transition-state theory on HSE06-D3(BJ)//r2SCAN+rVV10 run on a-SiO2 with a Si-CH3 coverage of 4.1 nm⁻², reaction MoOCl4 → MoOCl3* + Cl* (opening one of the surface's Si-O bonds), 1.45 nm² periodic slab, gas held at 10 Pa (remark: r2SCAN+rVV10 missed its lab check on sticking probabilities; a higher saddle may lie on the way; may include the release of crowding strain; one patch of a glass that a learned potential made; the slab may have a lower form; with estimated vibrations) finished: log10 of the rate constant of the reaction from the adsorbed state in s⁻¹ (250 °C) = -1.9